DFT results

* Ti2VO4 (space group Fdd2): r2SCAN+U and HSE06 static ε_r 16.2
* ordered ZnSn0.5Ge0.5As2 (space group I-4, #82), temperature: 300 K: r2SCAN lattice thermal conductivity 16 W/m-K, isotope-pure lattice thermal conductivity (LTC) 16 W/m-K, lattice contribution to the thermal conductivity with 100 nm grains 6.2 W/m-K, thermal diffusivity α (lattice only) 9.6 mm²/s, constant-volume heat capacity 1.63 MJ/(m³ K), specific-heat-weighted anharmonic phonon linewidth in percent of frequency 0.86
* Bi3TaO7 (space group C2221, #20), p-type conduction: r2SCAN+SOC thermopower S with 1e+18 carriers/cm³ at 600 K 767 μV K⁻¹, thermopower S with 1e+19 carriers/cm³ at 600 K 569 μV K⁻¹, thermopower S with 1e+20 carriers/cm³ at 600 K 370 μV K⁻¹, thermopower S with 1e+21 carriers/cm³ at 600 K 174 μV K⁻¹
* chalcopyrite In0.5Ga0.5P: r2SCAN hole Fröhlich coupling constant 0.28, dimensionless Fröhlich coupling strength for conduction electrons 0.13